DFT results

aqueous conversion of [Zr(C2H3O2)(OH)3(H2O)2] (distorted octahedral, singlet, ligand bound by 1 carboxyl O) to [Zr(C2H3O2)(OH)3(H2O)2] (pentagonal bipyramidal, singlet, ligand bound by 2 carboxyl O), ligand, in any protonation state: acetate | r²SCAN-D4/SMD//B3LYP-D4 with no outer waters (remark: not checked against measurements) | ΔG°(25 °C): 8.8 kJ mol⁻¹
aqueous conversion of [Pt(C6H5N3)(OH)(H2O)2]⁺ (square planar, singlet, ligand bound by 1 ring N, protonated at ring N) to [Pt(C6H4N3)(H2O)3]⁺ (square planar, singlet, ligand bound by 1 ring N), balanced by liquid water; ligand, in any protonation state: benzotriazole | ωB97M-V/SMD//B3LYP-D4 with no outer waters (remark: not checked against measurements) | ΔG°(25 °C): 10.8 kJ mol⁻¹
aqueous conversion of [Zn(C6H5O2)(H2O)4]⁺ (octahedral, singlet, ligand bound by 1 phenolic O and 1 phenolic OH, protonated at coordinated phenolic O) to [Zn(C6H5O2)(H2O)5]⁺ (octahedral, singlet, ligand bound by 1 phenolic O, protonated at phenolic O), balanced by liquid water; ligand, in any protonation state: catecholate | LC-ωPBE-D3(BJ)/SMD//B3LYP-D4 with no outer waters (remark: not checked against measurements) | ΔG°(25 °C): 18.0 kJ mol⁻¹
aqueous conversion of [Zn(C2H2O2S)(H2O)4] (octahedral, singlet, ligand bound by 1 carboxyl O and 1 thiol S) to [Zn(C2H2O2S)(H2O)3] (trigonal bipyramidal, singlet, ligand bound by 1 carboxyl O and 1 thiol S), balanced by liquid water; ligand, in any protonation state: thioglycolate | LC-ωPBE-D3(BJ)/SMD//B3LYP-D4 with no outer waters (remark: not checked against measurements) | ΔG°(25 °C): -15.6 kJ mol⁻¹
aqueous conversion of [In(C2O4)(H2O)4]⁺ (octahedral, singlet, ligand bound by 2 carboxyl O) to [In(C2O4)(H2O)5]⁺ (capped trigonal prismatic, singlet, ligand bound by 2 carboxyl O), balanced by liquid water; ligand, in any protonation state: oxalate | LC-ωPBE-D3(BJ)/SMD//B3LYP-D4 with no outer waters (remark: not checked against measurements) | ΔG°(25 °C): 17.0 kJ mol⁻¹
aqueous conversion of [VOF(OH)(H2O)3]⁺ (distorted octahedral, singlet) to [VOF(OH)(H2O)2]⁺ (trigonal bipyramidal, singlet), balanced by liquid water | PBE0-D3(BJ)/SMD//B3LYP-D4 with no outer waters (remark: not checked against measurements) | ΔG°(25 °C): 7.5 kJ mol⁻¹
aqueous conversion of [Hg(C3H3O4)(OH)(H2O)2] (distorted seesaw, singlet, ligand bound by 1 carboxyl O, protonated at carboxyl O) to [Hg(C3H3O4)(OH)(H2O)] (T-shaped, singlet, ligand bound by 1 carboxyl O, protonated at carboxyl O), balanced by liquid water; ligand, in any protonation state: malonate | r²SCAN-D4/SMD//B3LYP-D4 with no outer waters (remark: not checked against measurements) | ΔG°(25 °C): -5.8 kJ mol⁻¹
aqueous conversion of [RuO(HO2)(O2)(OH)(H2O)] (trigonal bipyramidal, triplet, ligand bound by 2 O, protonated at O) to [RuO(O2)2(H2O)3] (octahedral, triplet, ligand bound by 2 O), balanced by liquid water; ligand, in any protonation state: peroxide | ωB97M-V/SMD//B3LYP-D4 with no outer waters (remark: not checked against measurements; a ligand is largely a radical, so the oxidation state is only formal) | ΔG°(25 °C): 25.9 kJ mol⁻¹